SiO₂ on the {0001} faces of 4H-SiC, Si atom (bonded to 1 H at 1.49 Å and 3 C at 1.85 to 1.88 Å; bonded to the added H; 0.9 Å into the 4H-SiC from the interface at the Si face (0001) of 4H-SiC) at interstitial H (charge -1; 0.6 Å into the amorphous SiO2 from the interface at the Si face (0001) of 4H-SiC) in a stack
functional: HSE06 ΔSCF
remark: atoms' shifts narrowly missed their lab check; one small model of the interface; the frozen core made Si's shifts 12% too large in test molecules
core-level Si 2p binding-energy shift (relative to the same atom without the defect): -0.74 eV

SiO₂/Si(110) stack, Si atom (bonded to 3 Si at 2.35 to 2.41 Å; 2.1 Å from the defect's centre; 3.0 Å into the Si from the interface) at a Si vacancy (charge -1; spin moment 1 μB; 4.8 Å into the Si from the interface) in a stack
functional: HSE06 ΔSCF
remark: atoms' shifts narrowly missed their lab check; one small model of the interface; the mean of any spin-split line; includes a move of the unpaired electrons, which photoemission may not show; the frozen core made Si's shifts 12% too large in test molecules
core-level Si 2p binding-energy shift (relative to the same atom without the defect): -1.07 eV